Q: What does PBEsol give for Mg2ZnSi3N6 (P31m, No. 157) (remark: doubtful: it includes the strain energy of another functional's geometry)?
A: The ΔHf is -0.79 eV atom⁻¹.

Task: estimate the PET-OMat-S+D3(BJ) (machine-learned potential) result for InAl2P3 (P3m1, No. 156).
Answer: ΔHf -0.42 eV atom⁻¹

Q: What does PBE give for Hf3GeO8 (C2/m)?
A: The ΔHf is -2.93 eV atom⁻¹.

Q: What does LDA give for Ba2SrHf3O9 (Cmmm, No. 65) (remark: doubtful: it includes the strain energy of another functional's geometry)?
A: The ΔHf is -3.70 eV atom⁻¹.

Q: What does PBE+D3(BJ) give for Sb4Se3Te3 (C2/m)?
A: The ΔHf is -0.19 eV atom⁻¹.

Task: estimate the PET-OMAD-S+D3(BJ) (machine-learned potential) result for ZrSnS2Se2 (Pm).
Answer: ΔHf -0.93 eV atom⁻¹

Q: What does PBE give for Ba4SnPb3S8 (P1, No. 1)?
A: The ΔHf is -1.33 eV atom⁻¹.

Task: estimate the PBEsol+D3(BJ) result for Cd3HgTe2S2 (Cm, No. 8) (remark: doubtful: it includes the strain energy of another functional's geometry).
Answer: ΔHf -0.34 eV atom⁻¹

Task: estimate the PBE result for Cs4BiNbCl12 (R-3m).
Answer: ΔHf -1.64 eV atom⁻¹

Q: What does MACE-MPA-0 (machine-learned potential) give for BaPbTiSnO6 (F-43m, No. 216)?
A: The ΔHf is -2.38 eV atom⁻¹.

Q: What does PBE+D3(BJ) give for Nb2W2S5Te3 (Pm, No. 6)?
A: The ΔHf is -0.73 eV atom⁻¹.

Task: estimate the PBEsol result for PtNiGe2 (P21/m).
Answer: ΔHf -0.45 eV atom⁻¹

Q: What does SevenNet-l3i5+D3(BJ) (machine-learned potential) give for BaLiTeF (P4/nmm, No. 129)?
A: The ΔHf is -2.38 eV atom⁻¹.

Q: What does PBE+D3(BJ) give for 1T-PtSSe?
A: The ΔHf is -0.41 eV atom⁻¹.

Q: What does r2SCAN+D3(BJ) give for Mg6SbPAs2 (Fmm2) (remark: doubtful: it includes the strain energy of another functional's geometry)?
A: The ΔHf is -0.65 eV atom⁻¹.

Task: estimate the PBEsol result for Ti2TaRu3 (Cmmm, No. 65).
Answer: ΔHf -0.60 eV atom⁻¹

Q: What does PBE give for Hf8AlGa3 (P422, No. 89)?
A: The ΔHf is -0.37 eV atom⁻¹.

Task: estimate the PET-OMat-S+D3(BJ) (machine-learned potential) result for Ga6P5As (P3m1).
Answer: ΔHf -0.37 eV atom⁻¹

Task: estimate the PBE result for Ru2Al3 (I4/mmm, No. 139) (remark: doubtful: it includes the strain energy of another functional's geometry).
Answer: ΔHf -0.69 eV atom⁻¹

Task: estimate the PBE result for Cd3Hg2SeTe4 (I-4m2, No. 119).
Answer: ΔHf -0.36 eV atom⁻¹

Task: estimate the PBEsol result for In2AlGaO6 (Cm).
Answer: ΔHf -1.99 eV atom⁻¹

Task: estimate the r2SCAN result for InGaS3 (R3c, No. 161) (remark: doubtful: it includes the strain energy of another functional's geometry).
Answer: ΔHf -0.67 eV atom⁻¹

Task: estimate the rev-vdW-DF2 result for HfTaSn2S8 (P2/m, No. 10) (remark: doubtful: it includes the strain energy of another functional's geometry).
Answer: ΔHf -0.94 eV atom⁻¹

Task: estimate the PBEsol result for Cd2HgZn2Se3S2 (Cm, No. 8).
Answer: ΔHf -0.54 eV atom⁻¹